At the DFT (PBEsol) level, a kink in a close-packed, triangular-microfaceted step of type B bounding the (111) terrace of cubic nickel [Fm-3m, #225] (unreconstructed kinked (13 15 7) surface with 7.1 Å terraces and a kink every 8.6 Å, mean over Ni sites with CN = 7 (r_cut = 2.94 Å)) shows an outward relaxation perpendicular to the vicinal surface relative to the bulk-terminated position of -0.11 angstrom, an average relative bond-length change Δd/d_bulk of -1.9 %, an ε_d − E_F (occupied states only) of -1.71 eV and a local magnetic moment of 0.74 Bohr magnetons.
According to r2SCAN meta-GGA, the cubic trinickel silicide(1 0 0) surface [Pm-3m, #221] (L1_2 structure, 17.3 Å slab relaxed in a 1×1 surface cell, cleaved between planes 1.73 Å apart, Ni+Si terminated on one side and Ni on the other, Ni-terminated side, topmost Ni atom) (remark: r2SCAN probably overstates the clean faces' magnetism) has an outward displacement from the ideal bulk position of -0.07 angstrom, an in-plane displacement from the bulk position of 0.00 angstrom, a q_Bader of -0.15 e, a shortest nickel-silicon distance of 2.362 angstrom and a local magnetic moment of 0.36 Bohr magnetons.
According to r2SCAN meta-GGA, the cubic zinc telluride(1 0 0) surface [F-43m, #216] (18.3 Å slab, relaxed (1×1) cell, cleaved between planes 1.53 Å apart, Zn- and Te-terminated faces, topmost Te atom of the Te-terminated face) (remark: the clean faces are a reconstruction, which may need heat to form; may depend on the slab's thickness) has an outward displacement from the ideal bulk position of 0.01 angstrom, an in-plane displacement from the bulk position of 0.00 angstrom, a q_Bader of -0.34 e and a shortest tellurium-zinc distance of 2.613 angstrom.
According to DFT (PBEsol), a kink in the alternating A- and B-type close-packed steps on the (0001) surface of hexagonal cobalt [P63/mmc, #194] (no reconstruction, (-1 3 -2 18) vicinal surface with 7.7 Å wide terraces and a kink-kink distance of 6.1 Å, average of A- and B-type steps, average for 8-fold coordinated Co atoms (neighbors within 2.92 Å)) has an outward relaxation perpendicular to the vicinal surface relative to the bulk-terminated position of -0.08 angstrom, an average relative bond-length change Δd/d_bulk of -1.3 %, an ε_d − E_F (occupied states only) of -2.00 eV and a local magnetic moment of 1.73 Bohr magnetons.
According to r2SCAN meta-GGA, the cubic STO(1 1 1) surface [Pm-3m, #221] (cubic perovskite structure, 15.8 Å slab, relaxed in the 1×1 cell, a cut that shares one atomic plane's atoms between the two sides, with O outermost on one side and Sr and O on the other, on the side cut with Sr and O outermost, for the Ti atom 1.32 Å below the outermost atom) (remark: in r2SCAN the structure is unstable, or nearly so, even before it's strained; may depend on the slab's thickness) has an outward displacement from the ideal bulk position of 0.04 angstrom, an in-plane displacement from the bulk position of 0.44 angstrom, a q_Bader of 2.15 e and a shortest titanium-oxygen distance of 1.767 angstrom.